tetragonal GeO2, Tc_Ge, charge +1, spin 1, about C2h symmetry, nucleus: Ge with 6 O at 1.87 to 1.95 Å, 3.48 Å from the atom with the most spin, mean of 2 alike / HSE06 (remark: the ground state is unsure) / quadrupole coupling eQVzz/h of ⁷³Ge: 19.5 MHz / field-gradient asymmetry η: 0.89 / net spin on the atom (in its Voronoi cell): 0.004 electrons / net s spin on the atom (in its PAW sphere): 0.002 electrons / net p spin on the atom (in its PAW sphere): 0.002 electrons / net d spin on the atom (in its PAW sphere): 0.001 electrons